Formula  Symmetry  Theory  Remark  Result
VAlB  Cmcm  r2SCAN  the magnetic order is undecided  maximum local magnetic moment 0.20 μ_B; μ_0M 0.08 T; absolute DOS spin polarization at E_F 30 %; energy gain of the FM state over the most stable alternative spin configuration 0.0 meV per magnetic atom
NiP2 (nickel phosphide)  P2_1/c  r2SCAN  -  magnetization M 0.00 μB/atom